First-principles data

| compound | symmetry | system | theory | surface energy [J/m^2] |
|---|---|---|---|---|
| NbScGe (001) | I4/mmm | 14.8 Å thin film | PET-MAD-S 1.6 (machine-learned potential) | 1.1 |
| W5V3 (110) | P4/mmm | 6.5 Å thin film | r2SCAN meta-GGA | 3.4 |